DFT results

PBEsol on HSE06 geometries predicts that interstitial H next to interstitial O in bixbyite In2O3 (Ia-3) (charge 0, spin 1/2, about C1 symmetry, nucleus: In with 6 O at 2.13 to 2.21 Å, 2.13 Å from the atom with the most spin) (remark: this charge is never the stable one) has a ¹¹⁵In nuclear quadrupole coupling constant of 215 MHz and a local spin population from Voronoi analysis of -0.005 electrons. HSE06 predicts that N on O's site next to Si on Ga's site in InGaZnO4 (P2/m) (Ga and Zn ordered in rows, charge +1, spin 1/2, on the O site with 2 Ga and 2 Zn at a mean 2.03 Å, about C1 symmetry, nucleus: In with 6 O at 2.13 to 2.28 Å, 3.26 Å from the atom with the most spin) (remark: the sign means little, as η is near 1) has a ¹¹⁵In nuclear quadrupole coupling constant of 170 MHz and an asymmetry parameter of the electric-field-gradient (EFG) tensor of 0.93.